Computed values

| Formula | Space group | System | Method | Remark | Result |
|---|---|---|---|---|---|
| 3C-SiC | - | magnesium hopping between interstitial positions, path: the lowest for long-range travel, charge +2 | PBEsol | not checked against measurements | lowest principal value of the saddle's elastic dipole less the ground state's orientation average (positive if it expands the crystal) -10.7 eV; middle principal value of the saddle's elastic dipole less the ground state's orientation average (positive if it expands the crystal) 8.5 eV; highest principal value of the saddle's elastic dipole less the ground state's orientation average (positive if it expands the crystal) 8.5 eV |
| SiGe:B (F-43m, [B] = 1.5×10²¹ cm⁻³, 6.25% of the Si sublattice) | - | atomically ordered alloy, neutral dopants on a regular lattice, r2SCAN cell of the dopant-free crystal, SOC off | TASK on r2SCAN geometries | the same calculation in HSE06 missed its lab check | calculated change in the band gap on doping (between the host-like band edges) -0.030 eV |
| W_Si substitutional defect at the (112) symmetric [1-10]-tilt grain boundary in C11b WSi2 | - | interface area per antisite atom A = 0.82 nm² | RPBE | not checked against measurements | Rice-Wang change in the work of separation per antisite atom (negative if embrittling) (antisite atom at its most stable site on either fracture surface) 0.22 eV |
| antipolar o-ZrO2 (Pbca) with Te substituted at 12.5% of the cation sites | - | 0 GPa, Zr28Te4O64 quasirandom supercell, single configuration | PBEsol | not checked against measurements | energy relative to the polar Pca21 phase 7.2 meV per formula unit |
| pristine anatase TiO2(101) | - | O atom (in C5HF6O2; bonded to C, and to Ti of the surface; one of 2 alike) of reacted hexafluoroacetylacetone (enol) (split into C5HF6O2 (on Ti) and H (on O)), adsorbed at an areal density of 0.86/nm² | r2SCAN on r2SCAN+rVV10 geometries | other products may be lower | Bader charge of O (ground state) -1.21 e; Bader charge of O (with the core hole, counting its charge) -0.73 e; adsorbate's gain of Bader electrons with the core hole (which overstates the charge transfer) 0.21; range of the initial-state O 1s shifts over the like atoms (highest less lowest) 0.09 eV |
| amorphous InGaZnO4 | - | O atom (bonded to 1 In, 1 Ga and 2 Zn; 3.30 Å from the defect) at an O vacancy (charge +2; the missing O was bonded to 1 In and 2 Zn; nearest metals In at 2.2 Å, Zn at 2.4 Å, Zn at 2.5 Å, Ga at 2.7 Å and Ga at 2.8 Å) | r2SCAN | not checked against measurements; a learned potential made the glass; without the cell's charged background, about 0.2 eV higher per unit of positive charge; with the core hole its sign may differ | initial-state O 1s binding-energy shift (relative to its element's mean in the defect-free film) -0.09 eV; initial-state O 1s binding-energy shift (relative to the same atom without the defect) 0.14 eV |
| substrate-free 1L 2H-WS2 with one Si adatom | - | - | r2SCAN+rVV10 | - | most stable charge with Fermi level in mid gap 0.00 e |
| CsCl-type NiAl | - | point defect Be_Al | RPBE | not checked against measurements | isotropic principal value of the elastic dipole (positive if it expands the crystal) -5.2 eV |
| α-quartz SiO2 | P3_221, no. 154 | C_Si–N_O pair, charge 0, C1 symmetry, local vibrational mode: the highest of 4, in a phonon gap | r2SCAN | its lab check passed, but had no case like this | harmonic wavenumber 986 cm-1; harmonic wavenumber (¹³C in place of ¹²C at the defect's C) 969 cm-1; harmonic wavenumber (¹⁸O in place of ¹⁶O at an O 1.40 Å from the defect's C) 981 cm-1 |
| zinc-blende AlAs | F-43m, no. 216 | point defect Au_Al | HSE06 | - | emission width at 300 K (electron capture at charge 0) 0.24 eV |
| trigonal Nb2N | P-31m, no. 162 | cobalt diffusion by exchange with a vacancy, substitutional on the Nb site, paired with V_Nb | r2SCAN | not checked against measurements | solute-vacancy binding energy (positive if they attract) 0.32 eV |
| gas-phase reaction BMe2(NHEt) → BMe2 + NHEt | - | - | ωB97M(2)//PBE0-D3(BJ) | not checked against measurements | bond dissociation enthalpy at 298 K 551.7 kJ/mol |
| Si(100)-(2×1):Cl with one Cl on each dimer atom | - | etch step H(g) → H (on its neighbour Si), with the surface's Si-Si parted (the first reaction of H• near the Si-Si back bond of (*Si)2(*SiCl)SiCl), 1.18 nm^2 surface supercell | HSE06-D3(BJ)//r2SCAN+rVV10 with a CCSD(T) cluster correction | this method missed its lab check on barriers; a lower path may exist; another bond may react more easily; semilocal DFT tends to lower or remove radicals' barriers; the saddle may be that of another motion | activation barrier (from the adsorbed state) 0.06 eV; transition-state energy (relative to the separated reactants) 0.04 eV; reverse barrier 0.88 eV; overall barrier (largest rise from any state to a later one) 0.06 eV |
| amorphous In-Ga-Zn oxide (In:Ga:Zn = 3:1:1) | - | O atom (neighbours Zn at 1.91 Å (which has 4 O), Zn at 2.03 Å (5 O), In at 2.16 Å (6 O), Zn at 2.28 Å (5 O)), defect-free, quenched sample 1, 1 eV broadening, energy scale calibrated to ZnO's measured peak | LAK with a full core hole on r2SCAN geometries | such values missed their lab check; a learned potential made the glass | onset of the O K-edge absorption (where the cross-section reaches 0.25 Mb) 531.72 eV; centroid of the O K-edge absorption (over 528 to 548 eV) 538.35 eV; peak energy of the O K-edge absorption (1st of 4 peaks) 534.1 eV; peak energy of the O K-edge absorption (2nd of 4 peaks) 537.7 eV; peak energy of the O K-edge absorption (3rd of 4 peaks) 540.6 eV; peak energy of the O K-edge absorption (4th of 4 peaks) 546.1 eV |
| bare W(110) | - | reaction Mo(cht)(CO)3 → Mo(cht)(CO)2* + CO* (Mo(cht)(CO)3 = tricarbonyl(cycloheptatriene)molybdenum) at a full inhibitor layer of bis(dimethylamino)dimethylsilane (bound by SiMe2(NMe2)2 → SiC4H12N* + C2H6N*; 1.3 per nm²), 1.48 nm² cell | optB88-vdW//r2SCAN+rVV10 | not checked against measurements; a spectator ligand has slipped on or left its metal; the inhibitors move aside, over an unknown barrier | reaction energy (from the separated reactants to the adsorbed products) -1.91 eV |
| amorphous 10:1:1 indium-gallium-zinc oxide | - | O atom (bonded to 3 In and 1 Ga; 3.41 Å from the defect) at interstitial H (charge +1; as a hydroxyl; nearest metals In at 2.6 Å, In at 2.6 Å, Ga at 2.7 Å, In at 3.1 Å and Zn at 3.2 Å) | r2SCAN | such values missed their lab check; a learned potential made the glass | quadrupole coupling C_Q of ¹⁷O 2.21 MHz; field-gradient asymmetry η 0.72 |
| C15 YIr2 | Fd-3m, no. 227 | crystal structure from r2SCAN | HSE06 + Boltzmann transport with a constant mean free path | not checked against measurements | transverse orbital magnetoresistance Δρ/ρ (averaged over three axes, with field times mean free path at 100 T nm) 4.6 %; transverse orbital magnetoresistance Δρ/ρ (averaged over three axes, with field times mean free path at 1000 T nm) 90 %; longitudinal orbital magnetoresistance Δρ/ρ (averaged over three axes, with field times mean free path at 100 T nm) 1.2 %; longitudinal orbital magnetoresistance Δρ/ρ (averaged over three axes, with field times mean free path at 1000 T nm) 18 % |
| OH on beta-Si3N4 (0001) having 6.0 NH2/nm² plus 6.0 NH/nm² | - | molecular adsorption, coverage 0.67 nm⁻² | r2SCAN+rVV10 | a self-trapped state could be lower; the gap nearly closes, so it's sensitive to the cell and method | deformation energy of the surface 0.94 eV; deformation energy of the adsorbate 0.01 eV; interaction energy of the deformed adsorbate and surface -1.80 eV; nonlocal dispersion term of the adsorption energy -0.11 eV; zero-point energy change on adsorption 0.11 eV; highest harmonic wavenumber of the adsorbate 3791 cm-1 |
| cubic Al | Fm-3m, no. 225 | Ru_Al-H_i pair, 3.34 Å pair in a 108-site cell, 3 host atoms common to both first shells, H–Al coordination number 6 | r2SCAN | - | change in the relaxation volume on pairing -1.5 Å³; largest displacement of a host atom 0.08 Å; Bader charge of Ru -3.19 e; shortest Ru-Al distance 2.74 Å; displacement of Ru off the lattice site 0.01 Å; Bader charge of H -1.46 e |
| the gas-phase dissociation Sb(SiMe3)2 → Sb(SiMe3) + SiMe3 | - | - | PBE0-D3(BJ)//ωB97X-D3(BJ) | not checked against measurements | bond dissociation energy at 0 K 2.52 eV |
| o-Hf0.5Zr0.5O2 (Pca2₁, polar) with 1.56% of O sites vacant and uncompensated | - | (001) film, -2% biaxial strain, one Hf16Zr16O63 SQS, lowest-barrier unconstrained switching path found, 32 f.u. | r2SCAN | not checked against measurements; the path passes a structure below both polar states; a path that begins at a vacancy wasn't tried | switching barrier 32.1 meV per formula unit |
| F-terminated amorphous Al2O3 (7.2 F nm⁻²) | - | surface Al atom (bonded to 3 O and F, and to Cl of the adsorbate; 1.4 Å below the adsorbate-free surface's top heavy atom) beside intact adsorbed BCl3, adsorbed at an areal density of 0.90/nm² | r2SCAN on r2SCAN+rVV10 geometries | one small patch, and a learned potential made the glass; the surface is metastable, as it has a lower form; partly dissociated, with a bond stretched by over 18%; at best metastable, as a reacted form is lower; a bond of the surface opens | Bader charge of Al (ground state) 2.50 e; Bader charge of Al (with the core hole, counting its charge) 2.90 e |
| polar orthorhombic HfO2 | Pca2_1, no. 29 | point defect N_O, charge 0, spin 1/2, on the O site with 3 Hf at a mean 2.10 Å, about C1 symmetry, nucleus: O with 4 Hf at 2.12 to 2.26 Å, 2.8 Å from the atom with the most spin | PBEsol on HSE06 geometries | the electron may be partly the host's own | isotropic ¹⁷O hyperfine coupling a -6.72 MHz; axial ¹⁷O hyperfine coupling b (A∥ = a + 2b) -4.90 MHz; quadrupole coupling eQVzz/h of ¹⁷O -1.05 MHz; net spin on the atom (in its Voronoi cell) 0.031 electrons |
| borophosphosilicate glass with three B and two P to 14 Si (modelled as Si28B6P4O75) | - | one HCl molecule, at one cell's bottleneck, in a ring of 5 Si, 1 B, 1 P and 7 O atoms, centred 2.17 Å from the nearest atom of the undisturbed glass, closest contact H to O 1.82 Å | PBE0-D3(BJ) on r2SCAN+rVV10 geometries | not checked against measurements; the glass is a bond-switching model; for the intact gas, which may also react with the glass | barrier to permeation (highest point of the easiest path through the glass, relative to the free gas) 1.02 eV; barrier to diffusion (highest point of the easiest path through the glass, relative to the lowest site) 1.53 eV |